DFT results

According to r²SCAN, Mo8V [I4/mmm, tetragonal] has an interband ε2 at 0.5 eV of 23, an interband ε2 at 0.75 eV of 20, an interband ε2 at 1 eV of 25, an interband ε2 at 1.25 eV of 29, an interband ε2 at 1.5 eV of 33 and an interband ε2 at 2 eV of 28.
According to r²SCAN, Pt12Pd6Rh [R-3, rhombohedral] has a DOS at the Fermi level (SOC included) of 1.39 per eV per atom.
According to r²SCAN, IrCa3Sr [C2/m, monoclinic] has a 450 nm reflectance of 43 %, a 550 nm reflectance of 46 %, a 633 nm reflectance of 56 % and a 650 nm reflectance of 58 %.
According to r²SCAN, WTi3B4 [Pm, monoclinic] has a ħω_p (intraband, unscreened) of 3.77 eV, a minimum principal-axis bare plasma energy ħω_p,min of 2.80 eV, an energy of the lowest-lying plasmon of 8.65 eV, a solar absorptance at zero transmittance of 47 %, a visible transmittance T_vis at a film thickness of 10 nm of 22 % and a hyperbolic spectral bandwidth Δ(ħω) of 0.00 eV.
According to r²SCAN, AgCu7 [C2/m, monoclinic] has an average interband dielectric loss factor ε″ over the 800–2500 nm band of 2.8.
At the r²SCAN level, SnAuNd [P63/mmc, hexagonal] shows a ħω_p (intraband, unscreened) of 2.49 eV, a minimum principal-axis bare plasma energy ħω_p,min of 1.66 eV, an energy of the lowest-lying plasmon of 12.19 eV, a plasmonic quality factor −ε1/ε2 at 633 nm of 0.20, a solar absorptance at zero transmittance of 47 % and a visible transmittance T_vis at a film thickness of 10 nm of 33 %.
According to r²SCAN, Ag4LaCa2Sr [R-3m, rhombohedral] has a volume of 26.9 Å3/atom.
At the r²SCAN level, CoDyC [P42/mmc, tetragonal] shows an average Bader volume of Dy of 15.5 Å^3, an average Bader volume of Co of 16.6 Å^3 and an average Bader volume of C of 13.3 Å^3.